Calculated properties

Within EAM (force field), WNi₃ (Pm3̄m) is found to have a frequency of the lowest Γ-point optical mode (negative values denote imaginary frequencies) of 170.2 cm^-1.

BaCuSn (P6̄m2) (with the lattice vectors of BaAuSn) was studied in HSE06, where its frequency of the lowest Γ-point optical mode (negative values denote imaginary frequencies) equals 87.17 cm^-1.

GeF₄ (I4̄3m) was studied in rVV10, where its frequency of the lowest Γ-point optical mode (negative values denote imaginary frequencies) equals 131.7 cm^-1.

TaRu₂ (Cmmm) was studied in HSE06, where its frequency of the lowest Γ-point optical mode (negative values denote imaginary frequencies) equals 93.89 cm^-1.